spinel CuAl₅S₈
functional: the study of doping limits (r2SCAN+rVV10, against HSE06's band edges)
p-type doping limit relative to the valence band maximum: 0.31 eV
n-type dopability limit below the conduction-band minimum (CBM): 0.49 eV
minimum of the electron and hole doping limits: 0.31 eV

TiMo₃Co₃NiSi₄ (space group Pm)
functional: r2SCAN
ΔHf: -0.52 eV per atom

Sc₂Hf₂Hg₂InB₈ (space group P3m1)
functional: r2SCAN
ΔHf: -0.66 eV per atom

Y₂Zn (space group Pnma), compare: mixture
functional: LDA
DFT-LDA atomic volume: 23.75 Å^3/atom
E_f (LDA): -0.263 eV per atom

Y₃RuO₇ (space group C222₁)
functional: r2SCAN
largest atom-resolved magnetic moment: 1.56 Bohr magnetons
μ_0M_s: 0.00 T
magnetic energy difference ΔE = E_other − EFM (lowest-energy other order): -15 meV per magnetic atom

Hf₂Ti₃Sn₄N₃ (space group R3m)
functional: r2SCAN
volumetric mass density: 8.68 g/cm³
energy above the convex hull of competing phases: 114 meV per atom
atomisation energy per atom: 5.51 eV per atom
total density of states (TDOS) at EF: 0.49 per eV per atom

Tl₂BaTe₂ (space group R3̄m)
functional: the study of doping limits (r2SCAN, against HSE06's band edges)
p-type doping limit relative to the valence band maximum: -0.46 eV
n-type dopability limit below the conduction-band minimum (CBM): 1.09 eV

SrLa₂UO₇ (space group Cmcm)
functional: PBE0
theoretical smallest valence-to-conduction band separation at the same k-point: 3.88 eV
volumetric mass density: 6.60 g/cm³
energy above the convex hull of competing phases: 45 meV per atom

W₁₈O₅₃(O₂) (space group P1̄)
functional: r2SCAN
splitting between the top two valence bands at the VBM: 0.80 eV
closest approach in energy of the top valence band to the next lower band around the VBM: 0.50 eV
energy separation between the VBM and the opposite-spin valence band edge: 0.00 eV

Zn₂GeTe₄ (space group I4̄), (100)-oriented surface
functional: r2SCAN
E_surf: 0.33 J m⁻²

SnSbTe₃ (space group R3m)
functional: r2SCAN
magnetic moment per atom: 0.00 μ_B/atom

Ba₂SrSi₄ (space group P4₂/mnm), (111)-oriented surface
functional: r2SCAN
r²SCAN adsorption energy E_ads of molecularly adsorbed NH₃: -0.78 eV

BaIr₃O₆ (space group Cmcm), (001)-oriented surface
functional: r2SCAN
r²SCAN adsorption energy E_ads of molecularly adsorbed H₂: -0.16 eV

ZnInGa₂As₃Te (space group Cmc2₁), (110)-oriented surface, against: TiO2
functional: r2SCAN
E_vac − E_VBM (semilocal DFT): 4.96 eV
semi-local DFT electron affinity (EA): 4.22 eV

Ba₄₀MoGeBi₁₄O₁₆ (space group I4/mmm)
functional: r2SCAN+rVV10
largest atom-resolved magnetic moment: 4.57 Bohr magnetons
μ_0M_s: 0.00 T
magnetic energy difference ΔE = E_other − EFM (lowest-energy other order): -3 meV per magnetic atom

Tc₃₃Ni₉Pd₂₂ (space group P6̄m2)
functional: r2SCAN
ΔHf: -0.06 eV per atom